DFT-r2SCAN predicts that kyanite (Al2SiO5) (space group P-1) (+1.5% uniaxial strain along [010]) has a hole effective mass m_h* harmonically averaged over directions of 2.613 m₀, an elastic strain energy of 1.975 meV per atom and a tension-positive uniaxial stress of 4.928 GPa. PET-MAD-S 1.6+D3(BJ) (machine-learned potential) predicts that YLuCl2Br4 (space group C2) (-0.75% biaxial strain in the (001) plane) has an atomic volume of 33 Å3/atom. GW (G0W0 from r2SCAN) predicts that Ga₅Al₃Te₃Se₅ (space group P3m1) has a calculated minimum vertical band gap of 1.660 eV. DFT-PBEsol predicts that Li₂ZnSiSe₂Te₂ (space group C2) has an aggregate shear-wave velocity V_S of 1.782 km s⁻¹ and a Debye temperature from elastic constants of 203.6 K. DFT-PBEsol gives LaBaO2Br (space group I4mm) (on the lattice of LaPbO2Br) an elastic constant C33 of 62.01 GPa, an elastic constant C44 of 13.57 GPa, a Poisson's ratio (Voigt–Reuss–Hill average) of 0.309, a polycrystalline longitudinal sound velocity of 3.780 km s⁻¹, an aggregate shear-wave velocity V_S of 1.986 km s⁻¹ and a Debye temperature from elastic constants of 238.7 K. DFT-r2SCAN predicts that La2CoGa10 (space group I4/mmm) has an atomic volume of 19 Å3/atom. DFT-r2SCAN predicts that MnPtTe (space group R3m) has a density of states N(E) averaged over approximately E_F ± 0.4 eV of 0.176 states/eV per atom and a highest spin magnetic moment among all atomic sites of 4.293 μ_B. DFT-HSE06 gives CrRu2Ir6 (space group C2/m) (+0.8% biaxial strain in the (001) plane) a calculated VBM–CBM gap of 0.0 eV. HSE03+SOC predicts that C₄H₅N₃Te (space group P-1) has a calculated minimum vertical band gap of 3.496 eV and a hole effective mass m_h* harmonically averaged over directions of 2.390 m₀. r2SCAN+rVV10 gives SnVMoS₆ (space group P3m1) an atomic volume of 20 Å3/atom. DFT-PBEsol gives Ba2ScNbO6 (space group Amm2) (-3% biaxial strain in the (010) plane) a calculated VBM–CBM gap of 1.1 eV. DFT-HSE06 gives Ru₃CoNiAl₅ (space group P4mm) a density of states N(E) averaged over approximately E_F ± 0.2 eV of 0.289 states/eV per atom.